zinc-blende InP (F-43m), P on In's site next to a vacancy of In, charge -1, atom: P with 3 In at 2.52 to 2.53 Å, 2.2 Å from the defect; r2SCAN ΔSCF (remark: such values missed their lab check, which had only other elements; one k-point can split like atoms by about 0.3 eV); ΔE_B(P 2p) relative to the perfect crystal -0.90 eV; initial-state P 2p binding-energy shift with respect to the pristine crystal -0.86 eV; ΔE_B(P 2p) due to final-state effects (vs. the pristine host) -0.04 eV